Calculated properties

Calculations on SiSn (P6_3mc, #186) (+1% uniaxial strain along [1-100]) with B3PW91 yield a calculated bandgap energy of 1.09 eV.